r²SCAN run on LiAlSe2 (lithium aluminum diselenide) [Pna21, orthorhombic], (001) surface plane (remark: perhaps lowered by a distortion) finished: surface energy = 0.57 J/m²
r2SCAN, against HSE06's band edges run on O4SnZr [Cmmm, orthorhombic], C_{i} defect finished: defect's donor level, below the conduction-band bottom = 0.65 eV, defect's deepest level, from the nearer band edge = 1.24 eV